First-principles data

## As1 Ga1 P2 Sb2 (I4mm)
r2SCAN results
volume: 22.1 A^3/atom